Calculated properties

Formula	Symmetry	Case	expt.	Theory	Remark	Result
Mg2VO3	C2/m	temperature: 300	-	r2SCAN+U	without scattering by spins	lattice thermal conductivity in its best direction at 300 K by the Boltzmann equation in r2SCAN+U 27.25 W/(m K); mean lattice thermal conductivity with one isotope of each element at 300 K by the Boltzmann equation in r2SCAN+U 25.70 W/(m K); lattice thermal conductivity along a at 300 K by the Boltzmann equation in r2SCAN+U 26.51 W/(m K); lattice thermal conductivity along b at 300 K by the Boltzmann equation in r2SCAN+U 21.84 W/(m K); lattice thermal conductivity along c at 300 K by the Boltzmann equation in r2SCAN+U 26.45 W/(m K)
VCa2O3	C2/m, no. 12	-	-	r2SCAN+U	-	shear modulus 91 GPa; Young's modulus 222 GPa
Sn3RbAs3	Pnma, no. 62	-	-	phonons at Γ and the response to a field (r2SCAN+rVV10)	-	static permittivity, as AMSET was given it 14.5; polar phonon's effective energy 15 meV
Ge3Te4	Fd-3m, no. 227	-	-	r2SCAN+rVV10	-	net moment 0.0 μB per atom
CoLu2Ge2	C2/m, no. 12	-	-	r2SCAN	the magnetic order is undecided	largest atomic moment 0.39 μB; magnetisation 0.00 T; size of the spin polarisation at Fermi level 0.00 %; lead of parallel spins over the best other order -1 meV per magnetic atom
MnSnF6	R-3	-	-	r2SCAN+rVV10	-	free path beyond which half of the heat is carried at 300 K by the Boltzmann equation in r2SCAN 13.4 nm; share of the heat-carrying phonons' scattering that is by four-phonon collisions at 300 K by the Boltzmann equation in r2SCAN 15.0 %
BiSbO5	P212121, no. 19	-	-	HSE06	-	calculated band gap 1.9 eV
(11-20)-oriented wurtzite CdO surface	-	-	CdO (Fm-3m): mean surface energy 0.5 J/m² (rough surface enthalpy from heat of dissolution of powder, heat of solution calorimetry)	r2SCAN	-	surface energy 1.0 J/m²